1. Mg₂ScCu₃ in P4/mmm, tetragonal: SG4 incompressibility 80 GPa
2. Ba₂CaSeO₆ in Fm3̄m, cubic: PET-OMAD-S (machine-learned potential) incompressibility 118 GPa
3. WRu₃Si₄ in R3, rhombohedral: DFT-PBEsol incompressibility 236 GPa
4. Ba2Ca6ZnAg3 in I4mm: DFT-PBEsol incompressibility 24 GPa
5. NbTi3C2N2 in I4/mmm: DFT-PBEsol incompressibility 298 GPa
6. MgTiCu4 in F-43m: optPBE-vdW incompressibility 112 GPa
7. ScZrCuZn in P4mm, tetragonal: MACE-MPA-0 (machine-learned potential) incompressibility 84 GPa
8. Ti5W3 in Cmmm: DFT-PBEsol incompressibility 180 GPa
9. Ta₃Ni in Pm3̄n, cubic: SevenNet-l3i5 (machine-learned potential) incompressibility 199 GPa
10. MgCd2HgTe4 in Amm2: DFT-PBEsol incompressibility 40 GPa
11. Ta₃MoAl₂C₂ in P3m1, trigonal: DFT-PBEsol incompressibility 203 GPa
12. BaGa2Ge2 in I4/mmm: DFT-HSE06 incompressibility 46 GPa